Simulation summary

compound & space group & method & result \\
\hline
C$_8$H$_{20}$N$_{14}$Ni & P$\bar{1}$, triclinic & HSE06 & calculated least direct gap 2.36 eV \\
Cr3 O12 Tl2 & Pbcn, orthorhombic & HSE06 & calculated least direct gap 3.12 eV; calculated band gap with spin-orbit coupling 3.12 eV; calculated least direct gap with spin-orbit coupling 3.12 eV \\